DFT results

r²SCAN predicts that orthorhombic YMg₅Zr₄ (Cmmm) has a magnetization M of 0.00 μB/atom.
r²SCAN gives cubic Nb₁₂Sn₃Bi (Fm3̄) a magnetization M of 0.00 μB/atom.